Calculated properties

At the PBEsol level, ZrNbN (space group P4/nmm) shows a bulk modulus B of 215 GPa.
At the Ziman's formula (on r2SCAN's electron-phonon coupling, with PBEsol's spin-orbit correction) level, Lu₃S₄ (space group I4/mmm) shows a d ln ρe-ph/dT at T = 300 K (r2SCAN, SOC-corrected where applicable) of 0.369 % per K.
According to r2SCAN+rVV10, Nb3B2 (space group P4/mbm) has a D_calc of 7.90 g/cm³, a ΔE vs. competing phases of -34 meV/atom, a cohesive energy of 7.31 eV per atom and a DOS at EF of 0.27 per eV per atom. In the lab, it shows a density of 7.99 g/cm³ (D5a, tetragonal, calculated from lattice constants, X-ray).
According to r2SCAN, PrMgSn (space group I4/mmm) has a shear modulus G of 39 GPa and a Young's modulus E of 96 GPa.